Simulation summary

m-ZrO<sub>2</sub> (011) slab in vacuum (P21/c, 8 cation layers), pristine surface, (1×2) cell; r²SCAN+rVV10 (remark: not checked against measurements); average metal–oxygen bond distance for surface O bonded to 2 cations 1.98 angstrom; Bader partial charge averaged over surface oxygen atoms bridging 2 cations -1.21 e; average metal–oxygen bond distance for surface O bonded to 3 cations 2.14 angstrom; Bader partial charge averaged over surface oxygen atoms bridging 3 cations -1.33 e
unsupported 4-cation-layer (010) slab cleaved from ferroelectric o-Hf<sub>0.5</sub>Zr<sub>0.5</sub>O<sub>2</sub> (Pca21), spontaneous polarization along c, Hf/Zr/Hf/Zr plane sequence, bare slab; r²SCAN+rVV10 (remark: not checked against measurements); average metal–oxygen bond distance for surface O bonded to 2 cations 1.98 angstrom; Bader partial charge averaged over surface oxygen atoms bridging 2 cations -1.23 e; average metal–oxygen bond distance for surface O bonded to 4 cations 2.22 angstrom; Bader partial charge averaged over surface oxygen atoms bridging 4 cations -1.37 e
unsupported 6-cation-layer (100) slab cleaved from ferroelectric o-HfO<sub>2</sub> (Pca21), biaxially strained by -3%, bare surfaces, polar axis [001]; r²SCAN+rVV10 (remark: not checked against measurements); average metal–oxygen bond distance for surface O bonded to 2 cations 1.99 angstrom; Bader partial charge averaged over surface oxygen atoms bridging 2 cations -1.26 e; average metal–oxygen bond distance for surface O bonded to 3 cations 2.04 angstrom; Bader partial charge averaged over surface oxygen atoms bridging 3 cations -1.29 e; average metal–oxygen bond distance for surface O bonded to 4 cations 2.19 angstrom; Bader partial charge averaged over surface oxygen atoms bridging 4 cations -1.33 e